Computed values

Formula; Symmetry; Case; lab value; Theory; Remark; Result
NaLiI6O16; P-4; at 5 GPa; -; PBE; -; "unit-cell edge length a 7.667 Å; cell length c 5.649 Å; crystallographic density D_x 5.238 g/cm³; mean NN distance 1.898 Å; shortest center-to-vertex distance in the Na coordination polyhedron 2.252 Å; longest Na–neighbour distance in the first coordination sphere 2.252 Å"
rhombohedral NaBiPI; R3m; -; -; PET-OMat-S (machine-learned potential); -; enthalpy of formation -0.52 eV/atom
tetragonal Ag₂SnBr₄Cl₂; I4/mmm; -; -; AM05; -; enthalpy of formation -0.39 eV/atom
MgCd2ZnS4; P3m1; +2% uniaxial strain along [1-100], other dimensions held; -; PBEsol; -; "hole effective mass m_h* harmonically averaged over directions 0.443 mₑ; strain-induced change in total energy 2.126 meV atom⁻¹; σ_uniaxial (tensile > 0) 1.730 GPa"
tetragonal TlAlAs₂; P4/mmm; P = 4.5 GPa; -; PBEsol; -; mean atomic volume 19.8 Å^3/atom
tetragonal LiGaO₂ (lithium gallium oxide); P4/mmm; uniaxial strain ε = +1.6% along [001]; -; PBE+D3; doubtful; CBM effective mass 0.15 mₑ
β-cuprous chloride; -; -; CuCl (F-43m): shear modulus = 8.9 GPa, Young's modulus = 24.8 GPa; MACE-MPA-0 (machine-learned potential); -; "modulus of rigidity (Hill average) 9.33 GPa; Young's modulus (Voigt–Reuss–Hill average) 25.79 GPa; elastic stiffness coefficient c11 46.75 GPa; elastic stiffness coefficient c12 30.64 GPa; elastic stiffness coefficient c13 29.01 GPa; elastic stiffness coefficient c33 61.02 GPa"
monoclinic Pd₂Ni₆Ge₇Si; Pm; ε_biax = +1% in the (001) plane; -; SevenNet-0 (machine-learned potential); -; "strain-induced change in total energy 1.082 meV atom⁻¹; average in-plane normal stress (+ tensile, − compressive) 1.217 GPa"
monoclinic Cd₂MnNb₂O₈; C2/c; -; -; PBE+U; -; enthalpy of formation -2.40 eV/atom
rhombohedral Cd₅ZnS₆; R3; ε_biax = -1% in the (0001) plane; -; PBEsol; -; calculated energy gap 1.17 eV
NbSSe; -; sheet; -; r2SCAN; doubtful; E_vac − E_F 5.96 eV
B2 AuY; Pm-3m; -; -; PBEsol; without LO-TO splitting; highest optical phonon frequency at Γ 105 cm-1
AuAg2Sb2; Aea2; -; -; PBEsol; -; "crystallographic density D_x 9.895 g/cm³; mean NN distance 2.758 Å; unit-cell edge length a 7.127 Å; b lattice parameter 7.048 Å; cell length c 8.770 Å; mean distance between the antimony site and the 10 closest atoms 3.112 Å"
rhombohedral ordered ZnS₀.₂Te₀.₈; R3m; -; -; PET-OMat-S (machine-learned potential); -; enthalpy of formation -0.50 eV/atom
trigonal ZrV₂SSe₅; P3m1; -; -; r2SCAN; -; total magnetic moment per atom 0.24 μB/atom
RuNiGe2; P21/m; +1.2% biaxial strain in the (001) plane; -; PBEsol; -; "unit-cell edge length a 5.727 Å; b lattice parameter 3.140 Å; cell length c 6.239 Å; crystallographic density D_x 9.027 g/cm³; mean NN distance 2.402 Å; shortest center-to-vertex distance in the Ni coordination polyhedron 2.376 Å"